First-principles data

- bare (0001)-oriented ruthenium surface, O atom (bonded to Ru, and to 3 Ru of the surface) of intact adsorbed RuO4, adsorption density 0.99 nm⁻²: r2SCAN+rVV10 (remark: partly dissociated, with a bond stretched by over 18%; at best metastable, as a reacted form is lower) bonded O–Ru distance 2.13 Å, shortest O–Ru_surf bond distance 2.06 Å, O-Ru bond length to surface (max) 2.17 Å, height relative to the topmost heavy atom of the surface before adsorption 1.4 Å
- hydroxylated (-111) surface of monoclinic HfO2 with 2.3 terminal and 2.3 bridging OH groups per nm², O atom (bonded to Ru; one of 2 alike) of intact adsorbed RuO4, adsorption density 0.76 nm⁻²: r2SCAN+rVV10 bonded O–Ru distance 1.69 Å, height relative to the topmost heavy atom of the surface before adsorption 2.3 Å